Calculated properties

- CaYNiFeO6 [Pc]: r²SCAN+U, averaged at 300 K average hole effective mass 0.54 mₑ